Calculated properties

## Ru(0001)-p(2×2)-O (θ = 1/4, hcp sites), surface Ru atom (bonded to 2 H and 9 Ru; 1.2 Å below the adsorbate-free surface's top heavy atom) beside intact adsorbed H2, coverage 0.99 per nm²
r2SCAN+rVV10 results
remark: partly dissociated, with a bond stretched by over 18%
Ru-H bond distance: 1.75 Å
minimum Ru–Ru bond length: 2.60 Å
longest Ru–Ru bond length: 2.72 Å

## bare RuAl(110), surface Ru atom (bonded to H, 6 Al and 4 Ru; level with the adsorbate-free surface's top heavy atom) beside reacted HCOOH (split into CHO2 (on Al and Ru) and H (on Ru)), coverage 1.00 per nm²
r2SCAN+rVV10 results
remark: other products may be lower
Ru-H bond distance: 1.85 Å
minimum bond distance r_min(Ru–Al): 2.57 Å
max. Ru-Al bond distance: 2.63 Å
minimum Ru–Ru bond length: 2.93 Å
longest Ru–Ru bond length: 3.03 Å